According to r2SCAN, an O atom (bonded to 3 Ga; 3.94 Å from the defect) at an O vacancy holding two H (charge +2; as one H on metal and a hydroxyl; the missing O was bonded to 1 Ga and 3 Zn; nearest metals Ga at 1.7 Å, Zn at 2.1 Å, Zn at 2.2 Å, Zn at 2.7 Å and Ga at 3.0 Å) in amorphous indium gallium zinc oxide with an atomic ratio of In:Ga:Zn = 1:3:2 (remark: such values missed their lab check; a learned potential made the glass; includes a lasting rearrangement of the glass) has a ¹⁷O quadrupolar coupling constant C_Q of 3.79 MHz and a quadrupole asymmetry parameter η of 0.32. At the scalar-relativistic PBE0 level, a single gas-phase pair of neutral Si and Xe atoms (lowest-energy state found, zero impact parameter, as a function of c.m. collision energy) (remark: not checked against measurements) shows a classical turning point at 1 eV of 2.276 angstrom, a classical turning point at 3 eV of 2.041 angstrom, a classical turning point at 10 eV of 1.743 angstrom, a classical turning point at 30 eV of 1.451 angstrom, a classical turning point at 100 eV of 1.106 angstrom and a classical turning point at 300 eV of 0.816 angstrom. At the HSE06 level, the vacancy–N complex (Vac_O–N_O) in InGaZnO4 (IGZO) in P2/m (ordered cations, O-site coordination 2 Ga + 2 Zn (2.03 Å mean) and 3 In + 1 Zn (2.12 Å mean), magnetic moment 0 μB at charge +3 and 1 μB at charge +2) (remark: one charge is never the lowest (negative U); the pair isn't bound at some charges; an unsure charge correction) shows a total mass-weighted distortion ΔQ (+3/+2) of 9.90 amu^½ Å and a maximum displacement of any atom between the q = +3 and q = +2 geometries of 1.61 angstrom. At the optB88-vdW//rev-vdW-DF2 level, CH3CHO adsorbed at the Ni-terminated (100) face of δ-Ni2Si, with axes b < a < c (remark: the same calculation in rev-vdW-DF2 missed its lab check) shows an energy of adsorption (negative = exothermic) of -0.97 eV and an energy of formation from CH4(g), H2O(g) and H2(g) of 1.51 eV. At the PBEsol level, Lu,Ta-codoped polar orthorhombic HfO2 (Pca2₁) with 12.5% Lu and 12.5% Ta on the cation sites (σ = 0, Hf24Lu4Ta4O64 SQS (one configuration), homogeneous P reversal through Pbcm, O anions traversing the metal planes) (remark: the same calculation in r2SCAN+rVV10 missed its lab check; real films switch at far lower fields) shows a forward intrinsic coercive field (maximum-slope estimate from the switching path) of 18.5 MV/cm and an ideal coercive field from the steepest point of the switching energy profile, backward of 19.2 MV/cm. At the scalar-relativistic LDA level, an isolated pair of neutral Cd and Pt atoms (lowest electronic state found, head-on collision, by centre-of-mass energy) (remark: not checked against measurements) shows a classical turning point at 300 eV of 0.992 angstrom, a classical turning point at 1000 eV of 0.747 angstrom and a classical turning point at 3000 eV of 0.551 angstrom. At the a collision-limit estimate on r²SCAN-D4//PBE0-D3(BJ) level, the gas-phase reaction [Y(iPr)3]2 → 2 Y(iPr)3 (remark: not checked against measurements) shows an upper-bound log10 k(p→∞) at 200 °C, with k in s⁻¹ of 0.4, an upper-bound log10 k(p→∞) at 300 °C, with k in s⁻¹ of 3.9 and an upper-bound log10 k(p→∞) at 400 °C, with k in s⁻¹ of 6.3. According to HSE06, wurtzite indium(III) nitride in P6_3mc has an on-site force constant of N along the softest direction of 13.9 eV/Å², an on-site force constant of N along the intermediate principal axis of 14.6 eV/Å² and a maximum principal value of the onsite force-constant tensor Φii of the nitrogen atom of 14.6 eV/Å². At the HSE06 + one-dimensional multiphonon theory level, an interstitial N atom in beta-gallium(III) oxide (net magnetization 1 μB (q = +2), 2 μB (q = +1), metastable geometry for q = +2) (remark: other routes probably dominate; depends on where the coupling is taken; such values missed their lab check badly, and real capture can be far faster) shows a σn (direct multiphonon, 300 K, q = +2) of 5.4e-17 cm², a σn (direct multiphonon, 150 K, q = +2) of 2e-17 cm², a σn (direct multiphonon, 450 K, q = +2) of 1.4e-16 cm², a nonradiative electron capture coefficient at 300 K, direct multiphonon emission, for a center initially in charge state +2 of 1.2e-09 cm³/s and an Ea of the electron capture cross section around 300 K, defect initially in charge state +2 of 0.05 eV. According to r²SCAN-D4//ωB97X-D3(BJ), the gas-phase dissociative ionization e⁻ + CH3CO → CH2=C=O + H⁺ + 2 e⁻ (parent molecule: acetyl radical) (remark: not checked against measurements) has a 0 K thermochemical limit for the reaction of 15.39 eV. According to ωB97M-V//ωB97X-D3(BJ), SbCl3(PH3)⁻(g, loosely bound complex) → SbCl2(PH3)⁻(g) + Cl(g) (remark: not checked against measurements) has an energy change on dissociation at 0 K of 3.31 eV. According to r²SCAN+rVV10, the reaction N(surface) + 2 H2O(g) → 2 O(surface) + NH3(g) + 1/2 H2(g) on initially bare TiN(100), after replacing 2.8 N per nm² by 2 O each (0.71 nm² cell) (remark: not checked against measurements; a rebuilt layer, which a real surface needn't reach) has a coverage-averaged reaction energy, 0 → this coverage of -1.60 eV and an avg. reaction energy, initial coverage 1.4 nm⁻², final coverage as stated of -1.62 eV. At the r2SCAN level, interstitial H in amorphous In-Ga oxide (In:Ga = 1:1) (charge -1, with H bonded to Ga at 1.55 Å, In at 2.29 Å, and 2.60 Å from the nearest O) (remark: a learned potential made the glass; this method's wavenumbers just missed their lab check) shows a largest harmonic wavenumber of the hydrogen vibrations of 1910 cm-1 and a Bader atomic charge of H of -0.40 e. According to HSE06 ΔSCF on r²SCAN+rVV10 geometries, a surface Y atom (bonded to 5 O, and to N of the adsorbate; 1.1 Å below the adsorbate-free surface's top heavy atom) beside the adsorbed product of the step OH* + aniline → NHPh* + H2O on hydroxylated cubic bixbyite Y2O3(111) (3.1 bridging OH/nm²) (coverage 0.52 × 10¹⁴ cm⁻²) (remark: its lab check passed, but had no case like this; its calibration, in a metal, may not carry over; the product may have lower forms; less sure for a transition metal in a compound) has an Y 3d5/2 core ionization energy (relative to the vacuum level of the surface with no adsorbate, calibrated using one experimental peak) of 160.37 eV. According to r²SCAN + transition-state theory with a kT/h prefactor, a C dangling bond (backed by three Si) near the interface of SiO2 on the polar faces of 4H-SiC (0.8 Å into the 4H-SiC from interface 2, the C face, (000-1), of 4H-SiC against SiO2, total charge 0, reaction: C-H + H2O → C-OH + H2) (remark: one path at one site in one model; not checked against measurements) has a lg(kf/s⁻¹), ZPE-corrected, at 125 °C of -37.8, a lg(kf/s⁻¹), ZPE-corrected, at 400 °C of -16.9, a log10 of the reverse-reaction rate per second with zero-point vibrational energy correction, 125 °C of -10.8 and a log10 of the reverse-reaction rate per second with zero-point vibrational energy correction, 400 °C of -0.9. According to r²SCAN+rVV10, the etch step (*O)3Si(SH) + H2O(g) → (*O)3Si(OH) + H2S(g) (H2O replacing SH) on α-cristobalite SiO2(101) with 4.9 single silanols per nm² (1.63 nm² cell) has a vacuum-referenced energy of the slab's highest occupied state after reaction and desorption of any volatile product of -8.31 eV, a vacuum-referenced energy of the slab's lowest unoccupied state after reaction and desorption of any volatile product of -1.60 eV and a post-reaction outward dipole of the simulation cell minus that of the pre-reaction surface (any gas-phase product excluded) of 0.07 e Å.